Computed values

compound	symmetry	theory	remark	magnetic moment per atom [μB/atom]
Ba2S	P4/nmm	r²SCAN	-	0.0
Ba2Ge3O8	C2/m	r²SCAN	-	0.0
Cs3KHg2F9	P-3m1	r²SCAN+rVV10	the magnetic order is undecided	0.1
Fe3B4	Immm	r²SCAN	-	0.0
Zr8N5	R-3m	r²SCAN	-	0.0
RbLuMgS3	Cmcm	r²SCAN	-	0.0
K4Fe2O5	P2_1/c	r²SCAN	-	0.0
Ga2AlN3	Cmc2_1	rev-vdW-DF2	-	0.0